* alpha-Al$_2$O$_3$ (space group R$\bar{3}$c), mercury-on-aluminum substitution, net magnetization 1 μB (q = +2), 2 μB (q = +1): HSE06 (remark: such energies were too low in their lab check) vertical emission energy if radiative (electron capture at charge +2) 6.66 eV, vertical photoionization energy (hole release from charge +2) 1.46 eV
* monoclinic HfO$_2$ (space group P2$_1$/c), defect pair of the oxygen vacancy and a scandium-on-hafnium substitution, at the O site with 3 Hf neighbors (average distance 2.08 Å), spin moment 1 μB in the 0 charge state and 0 μB in the -1 charge state, with the -1 charge state in a metastable structure: DD-r2SCAN (remark: the host also self-traps holes; such values missed their lab check) vertical emission energy if radiative (hole capture at charge -1) 4.08 eV, vertical photoionization energy (hole release from charge 0) 6.06 eV
* monoclinic Ga$_2$O$_3$, defect pair of a hydrogen interstitial defect and the gallium vacancy, 4-coordinate Ga site, mean Ga–O bond length 1.84 Å, spin-only moments 2 μB (charge +2) and 1 μB (charge +1): DD-r2SCAN (remark: the same atoms are lower as another defect; the host also self-traps holes; such values missed their lab check) vertical emission energy if radiative (hole capture at charge +1) 0.20 eV, vertical photoionization energy (hole release from charge +2) 4.55 eV
* hafnium zirconium oxide (HfZrO$_4$) (space group Pc), defect pair of a hydrogen interstitial defect and a tantalum-on-hafnium substitution, net magnetization 0 μB (q = +2), 1 μB (q = +1): HSE06 (remark: one charge is never the lowest (negative U); the pair isn't bound at some charges; such energies were too low in their lab check) vertical emission energy if radiative (electron capture at charge +2) 0.30 eV, vertical photoionization energy (electron release from charge +1) 2.10 eV